PtCaBr5 (C2/c) | r2SCAN+rVV10 | average Bader charge of Ca 1.58 e | average Bader charge of Pt 0.52 e | average Bader charge of Br -0.42 e
C2H9BKN (P21/c) | r2SCAN+rVV10 | average Bader charge of K 0.85 e | average Bader charge of B 1.93 e | average Bader charge of C 0.35 e | average Bader charge of N -1.42 e | average Bader charge of H -0.23 e
GaZnCa (P-6m2) | r²SCAN | average Bader charge of Ca 1.36 e | average Bader charge of Zn -0.53 e | average Bader charge of Ga -0.83 e
V3AgO8 (P-3m1) | r²SCAN | average Bader charge of Ag 0.82 e | average Bader charge of V 2.33 e | average Bader charge of O -0.98 e
ZrHf3BN3 (Pm-3m) | r²SCAN | average Bader charge of Hf 1.94 e | average Bader charge of Zr 2.06 e | average Bader charge of B -2.01 e | average Bader charge of N -1.95 e
MgRh2Al10 (Cmcm) | r²SCAN | average Bader charge of Mg 1.62 e | average Bader charge of Rh -4.92 e | average Bader charge of Al 0.82 e
Al2FeCr (Fm-3m) | r²SCAN | average Bader charge of Cr -0.43 e | average Bader charge of Fe -2.03 e | average Bader charge of Al 1.23 e
Al4Au3PtY2 (P-4m2) | r²SCAN | average Bader charge of Y 1.79 e | average Bader charge of Pt -2.23 e | average Bader charge of Au -2.78 e | average Bader charge of Al 1.74 e
GaAg5Y6 (Cmmm) | r²SCAN | average Bader charge of Y 1.59 e | average Bader charge of Ag -1.57 e | average Bader charge of Ga -1.69 e
ZrRh (Pm-3m) | r²SCAN | average Bader charge of Zr 1.58 e | average Bader charge of Rh -1.58 e
C7H19Cl2CuN3 (P-1) | r2SCAN+rVV10 | average Bader charge of N -1.10 e | average Bader charge of H 0.12 e | average Bader charge of Cu 1.01 e | average Bader charge of C 0.22 e | average Bader charge of Cl -0.73 e
Ag3Zn (Pmmn) | r²SCAN | average Bader charge of Ag -0.11 e | average Bader charge of Zn 0.33 e
hydronium hydrogen sulfate (P21/c) | r2SCAN+rVV10 | average Bader charge of H 0.68 e | average Bader charge of S 4.06 e | average Bader charge of O -1.36 e
V5MnMgO12 (P1) | r2SCAN+U | average Bader charge of Mg 1.78 e | average Bader charge of Mn 1.61 e | average Bader charge of V 2.16 e | average Bader charge of O -1.18 e
V4CrMnO12 (P1) | r2SCAN+U | average Bader charge of Mn 1.65 e | average Bader charge of Cr 1.95 e | average Bader charge of V 2.28 e | average Bader charge of O -1.06 e
RuLa2P (Amm2) | r²SCAN | average Bader charge of La 1.28 e | average Bader charge of Ru -1.15 e | average Bader charge of P -1.42 e